* monoclinic ordered SrCaSi0.5Ge0.5O4 [#5]: r2SCAN+D3(BJ) E_mix (ref. Sr4SiGeO8 and Ca4SiGeO8, both F222) -2.582 meV/atom